First-principles data

## monoclinic S3Cl (C2, #5)
r2SCAN+D4 results
volume: 27.5 Å³/atom